{"formula": "Rb2ZnO2", "sg": "I4/mmm", "xc": "PBEsol", "hole eff. mass (directional harmonic avg.) [m0]": 2.063, "G_Hill [GPa]": 12.33, "Young's modulus (Voigt–Reuss–Hill average) [GPa]": 32.41, "elastic stiffness constant C11 [GPa]": 38.32, "elastic stiffness constant C12 [GPa]": 17.54}
{"formula": "monoclinic magnesium vanadium oxide Mg₂V₂O₇", "sg": "C2/m, monoclinic", "xc": "r2SCAN-L", "hole eff. mass (directional harmonic avg.) [m0]": 2.333}
{"formula": "rhombohedral HgIn₄P₄Se", "sg": "R3m, rhombohedral", "xc": "r2SCAN", "hole eff. mass (directional harmonic avg.) [m0]": 0.159}
{"formula": "SrSnHgO2Br2", "sg": "Cm", "xc": "r2SCAN", "remark": "doubtful", "hole eff. mass (directional harmonic avg.) [m0]": 1.478}
{"formula": "InGaSeTe", "sg": "P3m1", "xc": "r2SCAN+D3(BJ)", "hole eff. mass (directional harmonic avg.) [m0]": 0.231}
{"formula": "TlKF2", "sg": "R-3m", "xc": "r2SCAN", "hole eff. mass (directional harmonic avg.) [m0]": 3.256}
{"formula": "tetragonal LiAl₃As₂Se₂", "sg": "P4̄m2, tetragonal", "xc": "mBJ", "hole eff. mass (directional harmonic avg.) [m0]": 0.578}
{"formula": "orthorhombic lithium tin sulfide Li₂SnS₃", "sg": "Imm2, orthorhombic", "xc": "PBEsol", "hole eff. mass (directional harmonic avg.) [m0]": 1.274, "G_Hill [GPa]": 12.94, "Young's modulus (Voigt–Reuss–Hill average) [GPa]": 34.46, "isotropic Poisson ratio (VRH)": 0.332, "v_L (polycrystal) [km s⁻¹]": 4.195}
{"formula": "ScBiSe3", "sg": "P21/m", "xc": "PBEsol", "hole eff. mass (directional harmonic avg.) [m0]": 0.463, "G_Hill [GPa]": 14.44, "Young's modulus (Voigt–Reuss–Hill average) [GPa]": 37.13, "isotropic Poisson ratio (VRH)": 0.286, "v_L (polycrystal) [km s⁻¹]": 2.830}
{"formula": "Rb2Mg2SbBi", "sg": "P4mm", "xc": "r2SCAN+rVV10", "hole eff. mass (directional harmonic avg.) [m0]": 0.473}
{"formula": "orthorhombic Na₄Mg₂Zn₂SbAs₃", "sg": "Fmm2, orthorhombic", "xc": "PBEsol", "remark": "doubtful: the gap is so narrow that the bands may be inverted", "hole eff. mass (directional harmonic avg.) [m0]": 0.091}
{"formula": "tetragonal In₂AlP₂As", "sg": "I4̄m2, tetragonal", "xc": "PBEsol", "hole eff. mass (directional harmonic avg.) [m0]": 0.158, "G_Hill [GPa]": 33.54, "Young's modulus (Voigt–Reuss–Hill average) [GPa]": 86.60, "elastic stiffness constant C11 [GPa]": 122.8, "elastic stiffness constant C12 [GPa]": 32.14}
{"formula": "monoclinic Sb₄O₄SeS", "sg": "Pm, monoclinic", "xc": "HSE06+D3(BJ)", "remark": "doubtful", "hole eff. mass (directional harmonic avg.) [m0]": 6.713}
{"formula": "rhombohedral ScGaCO", "sg": "R3̄m, rhombohedral", "xc": "LMBJ", "hole eff. mass (directional harmonic avg.) [m0]": 0.354}
{"formula": "monoclinic potassium silver zinc sulfide KAgZnS₂", "sg": "P2/c, monoclinic", "xc": "PBEsol", "remark": "doubtful: it relaxed to a cell whose proportions differ from the given one's by over 8%", "hole eff. mass (directional harmonic avg.) [m0]": 0.530, "G_Hill [GPa]": 5.25, "Young's modulus (Voigt–Reuss–Hill average) [GPa]": 14.66, "isotropic Poisson ratio (VRH)": 0.395, "v_L (polycrystal) [km s⁻¹]": 2.789}
{"formula": "tetragonal sodium aluminum sulfide NaAlS₂", "sg": "I4̄2d, tetragonal", "xc": "LDA", "hole eff. mass (directional harmonic avg.) [m0]": 0.689}